Compound; Case; Method; Absorptance of the freestanding film at 193 nm [%]
rubidium gold copper telluride Rb2AuCuTe2; (100) film, ~8 Å thick, indexed on the ordered crystal's axes, outermost Rb replaced by K; r²SCAN; 7.655